Computed values

crystal  symmetry  system  method  Au quadrupole splitting [mm/s]  principal EFG component V<sub>zz</sub> at the Au site [×10²¹ V/m²]  Au-site field-gradient asymmetry parameter
strontium gold telluride SrAu<sub>4</sub>Te  F-43m  197Au Mössbauer parameters  r²SCAN  -2.93  -27.6  0.00